{"formula": "C10O10Mn2", "sg": "No. 15", "xc": "vdW-DF2", "computed minimum direct band gap [eV]": 2.805}